{"formula": "MoSiAs", "sg": "P4/nmm", "xc": "DFT (r2SCAN)", "formation enthalpy [eV per atom]": -0.26}
{"formula": "TiMoN2", "sg": "P63/mmc", "xc": "r2SCAN+SOC", "formation enthalpy [eV per atom]": -1.08}
{"formula": "TiNbMoRu", "sg": "F-43m", "xc": "SevenNet-0 (machine-learned potential)", "formation enthalpy [eV per atom]": -0.43}
{"formula": "YPt2Sn", "sg": "Fm-3m", "xc": "DFT-PBEsol", "formation enthalpy [eV per atom]": -0.90}
{"formula": "shandite-type Ni3Sn2S2", "sg": "R-3m", "xc": "DFT (r2SCAN)", "formation enthalpy [eV per atom]": -0.40}
{"formula": "Cu3Au-type Pt3Cd", "xc": "DFT-PBEsol", "formation enthalpy [eV per atom]": -0.16}
{"formula": "Be5Pt", "sg": "F-43m", "xc": "DFT-PBEsol", "formation enthalpy [eV per atom]": -0.48}
{"formula": "alpha-LiFeO2-type lithium indate", "xc": "DFT (LDA)", "remark": "doubtful: it includes the strain energy of another functional's geometry", "formation enthalpy [eV per atom]": -2.03}
{"formula": "InB3P4", "sg": "P-43m", "xc": "DFT-PBEsol", "formation enthalpy [eV per atom]": 0.03}
{"formula": "AlPSe4", "sg": "I-4", "xc": "AM05", "remark": "doubtful: it includes the strain energy of another functional's geometry", "formation enthalpy [eV per atom]": -0.37}
{"formula": "GaInN2", "sg": "I-42d", "xc": "DFT (r2SCAN)", "remark": "doubtful: it includes the strain energy of another functional's geometry", "formation enthalpy [eV per atom]": -0.32}
{"formula": "RuCuAl4", "sg": "I422", "xc": "RPBE", "remark": "doubtful: it includes the strain energy of another functional's geometry", "formation enthalpy [eV per atom]": -0.30}
{"formula": "BAlNP", "sg": "Pmm2", "xc": "DFT (r2SCAN)", "formation enthalpy [eV per atom]": -0.39}
{"formula": "NiAgRu2", "sg": "P4/mmm", "xc": "DFT-PBEsol", "formation enthalpy [eV per atom]": 0.51}
{"formula": "Ti2WAl5", "sg": "P4/mmm", "xc": "PET-OMAD-S (machine-learned potential)", "formation enthalpy [eV per atom]": -0.26}
{"formula": "W2Ag", "sg": "P-3m1", "xc": "RPBE", "remark": "doubtful: it includes the strain energy of another functional's geometry", "formation enthalpy [eV per atom]": 0.62}
{"formula": "Ba2CuO2I", "sg": "R-3m", "xc": "DFT-PBEsol", "formation enthalpy [eV per atom]": -2.05}
{"formula": "B1 strontium monoselenide", "xc": "DFT (LDA)", "formation enthalpy [eV per atom]": -2.13, "measured": "formation enthalpy -385.8 kJ/mol (298 K)"}
{"formula": "NbTa", "sg": "Pm-3m", "xc": "DFT (LDA)", "formation enthalpy [eV per atom]": 0.00}
{"formula": "TiWTaAl", "sg": "F-43m", "xc": "PET-OMAD-S (machine-learned potential)", "formation enthalpy [eV per atom]": -0.09}
{"formula": "InCu2Sb", "sg": "P-6m2", "xc": "DFT (r2SCAN)", "formation enthalpy [eV per atom]": -0.04}
{"formula": "HfZrTi2N2", "sg": "Amm2", "xc": "DFT (r2SCAN)", "formation enthalpy [eV per atom]": -1.40}
{"formula": "Nb2Mo3", "sg": "R-3m", "xc": "DFT (r2SCAN)", "formation enthalpy [eV per atom]": -0.12}
{"formula": "C15 CaPt2", "xc": "LDA+SOC", "remark": "doubtful: it includes the strain energy of another functional's geometry", "formation enthalpy [eV per atom]": -0.94}